A slab cut parallel to the (110) plane of PtCuAl (thickness of about 8 Å, with substitution of the outermost Cu by Ag) was studied in HISS, where its density of states within about 0.2 eV of the Fermi level equals 0.299 states/eV per atom.